Compound & Symmetry & System & Functional & Remark & Result \\
\hline
CrI$_{2}$ & #4 & - & r2SCAN+D3(BJ) & - & average electron effective mass 1.20 m₀ \\
In3GaSe4 & P3m1 & +2% biaxial strain in the (0001) plane & r2SCAN+D4 & - & orientationally averaged effective hole mass (harmonic average) 0.131 m₀ \\
BiAlO$_{3}$ & #140 & - & SevenNet-0+D3(BJ) (machine-learned potential) & - & E$_{f}$ -2.21 eV per atom \\
Mg2Zn2S3Se & P3m1 & - & DFT-PBEsol & - & average electron effective mass 0.18 m₀ \\
MoVS2Se2 & P-6m2 & - & PBE+D3(BJ) & - & E$_{f}$ -0.83 eV per atom \\
Al$_{2}$B$_{4}$N$_{5}$As & #156 & at 3 GPa & PBE+D3(BJ) & - & relative volume change -5.833 % \\
HfPd4AuZn2 & R-3m & - & r2SCAN+SOC & - & calculated energy band gap 0.00 eV \\
C & - & 2D sheet, -0.8% biaxial strain in its plane & DFT-r2SCAN & - & wavenumber of the lowest-lying optical phonon at the Brillouin zone centre (negative if imaginary) 886.5 cm⁻¹ \\
HfZrC$_{2}$ & #123 & -3% uniaxial strain along [100] & DFT (LDA) & without LO-TO splitting & highest Γ-point phonon frequency 572 cm⁻¹ \\
ThNi5 & P6/mmm & +0.75% biaxial strain in the (0001) plane & DFT-PBEsol & - & electronic DOS in a window of about ±0.2 eV centered on the Fermi energy 1.078 states/eV per atom; spin polarization ratio near the Fermi energy -23.32 %; max. atomic spin moment m$_{s}$ 0.261 μ_B; energy relative to the unstrained structure 1.622 meV per atom; average of the two in-plane principal stresses (tension taken as positive) 2.420 GPa \\
ZrW$_{4}$Ti$_{3}$Si$_{8}$ & #6 & - & DFT (LDA) & - & net magnetization 0.00 μB/atom \\
ZrTiS$_{4}$ & #164 & - & PBE+D3(BJ) & without LO-TO splitting & highest Γ-point phonon frequency 368 cm⁻¹ \\
Zn$_{4}$S$_{3}$Se & #156 & +2.4% shear strain between [0001] and [1-100] & DFT-PBE & - & energy relative to the unstrained structure 1.014 meV per atom; shearing stress 0.647 GPa \\
Hf$_{2}$CGe & #44 & on the lattice of Hf2CSi & WC & - & electronic DOS in a window of about ±0.2 eV centered on the Fermi energy 0.656 states/eV per atom; avg. Fermi velocity v$_{F}$ 3.547 10⁵ m/s \\
Au$_{2}$AgGa & #187 & - & DFT-PBE & - & volume per atom 17.7 A^3/atom \\
Pb4GeSn3 & P2 & - & WC & - & electronic DOS in a window of about ±0.2 eV centered on the Fermi energy 0.211 states/eV per atom \\
Ga$_{2}$Se$_{2}$Te & #160 & - & PET-OMat-S (machine-learned potential) & doubtful: it includes the strain energy of another functional's geometry & E$_{f}$ -0.30 eV per atom \\
Ga$_{2}$SeTe$_{2}$ & - & 2D sheet, on the lattice of Sc2SeTe2 & DFT-PBEsol & - & ⟨d$_{NN}$⟩ 2.736 Å; z$_{max}$ − z$_{min}$ of the atomic positions 6.313 Å; average distance from the Ga site to its 6 nearest neighbors 2.769 Å \\
AuNi3 & R-3m & - & EAM (force field) & - & C44 39.16 GPa; Poisson's ratio from the Hill-averaged bulk and shear moduli 0.360; longitudinal acoustic velocity (polycrystalline average) 3.907 km s⁻¹; polycrystalline transverse sound velocity 1.827 km s⁻¹; Θ$_{D}$ (elastic) 262.1 K \\
Ca$_{4}$PBiO & #107 & - & DFT-PBE & - & calculated lowest direct bandgap 1.210 eV \\
Pd$_{4}$Se$_{3}$S$_{5}$ & #146 & +0.8% biaxial strain in the (0001) plane & DFT-PBE & - & volume per atom 19.1 A^3/atom \\
LiH & #225 & - & GW (G₀W₀@PBE) & - & calculated energy band gap 4.84 eV \\
WTa2 & I4/mmm & - & DFT-PBEsol & - & volume per atom 16.9 A^3/atom \\
Be$_{2}$Cd$_{2}$SeTe$_{3}$ & #5 & - & DFT-PBEsol & - & mass per unit volume 5.663 g/cc; ⟨d$_{NN}$⟩ 2.422 Å; lattice parameter a 12.87 Å; b lattice parameter 6.010 Å; lattice parameter c 5.985 Å; lattice parameter β (conventional cell) 116.8 deg \\